Simulation summary

dissociation of adsorbed Mo(C6H6)(CO)3 to adsorbed Mo(CO)3 and C6H6 on the Mo(110) surface with NH preadsorbed at a coverage of 9.1 nm⁻², simulation cell of 1.75 nm² in the surface plane / r2SCAN+rVV10//rev-vdW-DF2 (remark: the same calculation in rev-vdW-DF2 missed its lab check on clean surfaces' barriers; counts from the reactant's rearranged layer; the top may be too high, as its layer is in a higher form than the reactant's; only an estimate, as no saddle converged; the clean surface's value is doubtful) / energy of the transition state less that on the clean surface, both relative to the gas: 2.72 eV